Simulation summary

DFT-r2SCAN gives Cs4Sn4Br5Cl7 [Pm] (remark: doubtful: the cell and its end members may not have kept one structure) a mixing energy relative to CsSnBr3 and CsSnCl3 in the Pnma structure of 4.947 meV/atom.
DFT-PBEsol predicts that Sn4Cs4BrCl11 [Pm] (remark: doubtful: the cell and its end members may not have kept one structure) has a mixing energy relative to CsSnBr3 and CsSnCl3 in the Pnma structure of -0.666 meV/atom.